Calculated properties

| Crystal | Space group | Theory | Energy of formation [eV/atom] |
|---|---|---|---|
| orthorhombic ordered SrHf<sub>0.5</sub>Ti<sub>0.5</sub>O<sub>3</sub> | Pmm2 | PBEsol | -3.34 |